First-principles data

With DFT (r2SCAN), we obtain for hexagonal Ge4 Hf1 Rh6 (#187) an unscreened Drude ħω_p of 3.11 eV, a minimum unscreened plasma energy over polarizations of 2.79 eV, a ħω of the lowest plasmon of 20.62 eV, a percentage of solar radiation absorbed by an opaque slab of 45 %, a luminous transmittance T_lum for a 10 nm thin film of 22 % and a hyperbolic spectral bandwidth Δ(ħω) of 0.00 eV.
With DFT (r2SCAN), we obtain for Rh3Be5 (Cmmm) an unscreened Drude ħω_p of 4.65 eV, a minimum unscreened plasma energy over polarizations of 3.79 eV, a ħω of the lowest plasmon of 23.20 eV, a plasmonic figure of merit −ε′/ε″ at 633 nm of 0.03, a percentage of solar radiation absorbed by an opaque slab of 42 % and a luminous transmittance T_lum for a 10 nm thin film of 23 %.